CoNi (R-3m), (10-11) surface plane, 8.5 Å film by r2SCAN+rVV10 → D(E) averaged from about 0.2 eV below to about 0.2 eV above E_F 0.955 states/eV per atom, spin polarisation near the Fermi level -70.72 %, maximum site-projected spin moment 2.028 Bohr magnetons
MgMoF6 (C2/m), O substituting for F (site 1 of 2), 1 in 24 by r2SCAN+rVV10 → net spin magnetic moment per cell 7 Bohr magnetons, maximum site-projected spin moment 1.259 Bohr magnetons
Zr4InSiC2 (P-6m2) by TM → D(E) averaged from about 0.2 eV below to about 0.2 eV above E_F 0.373 states/eV per atom
hexagonal perovskite RbCoCl3 (P6_3/mmc), (11-20) surface plane, 10.4 Å film by GGA-PBEsol → D(E) averaged from about 0.2 eV below to about 0.2 eV above E_F 0.865 states/eV per atom, spin polarisation near the Fermi level -97.24 %, maximum site-projected spin moment 2.481 Bohr magnetons